Within r2SCAN+rVV10, AgGaTe₃ (#15) is found to have an electron effective mass along an axis tilted 16 degrees from [10−1] of 0.22 m_e, an electron effective mass along an axis tilted 10 degrees from [101] of 0.45 m_e and a me* along b of 1.8 m_e.
Ag₂Pb₂US₆ (#12) was studied in r2SCAN+rVV10, where its me* at 4° from c equals 18 m_e.
ordered K₁.₅Na₀.₅TeO₄ (#164) was studied in DFT (r2SCAN), where its mn* parallel to the (001) plane equals 0.59 m_e and its electron effective mass along c equals 0.60 m_e.
Within DFT (r2SCAN), NaAmNb₄O₁₂ (#139) is found to have a mn* parallel to the (001) plane of 8.4 m_e.